Within PBEsol, the chromium rhodium fluoride CrRhF₆ in P3̄1c, trigonal (cell parameters taken from CuRhF₆) is found to have a highest spin moment of any atom of 2.737 μ_B.
the barium manganese gallium oxide Ba₂MnGa₂O₆ in R3̄m, rhombohedral (pressurized to 5 GPa) was studied in TASK, where its highest spin moment of any atom equals 3.224 μ_B.
MnLi₂SiSe₄ in I4̄2m, tetragonal (biaxial ε_∥ = +0.75%, (001) plane) was studied in r2SCANh, where its highest spin moment of any atom equals 4.495 μ_B.
Within HSE06, the cadmium manganese sulfide CdMnS₂ in Cm, monoclinic (biaxial ε_∥ = -1%, (100) plane) is found to have a highest spin moment of any atom of 4.400 μ_B.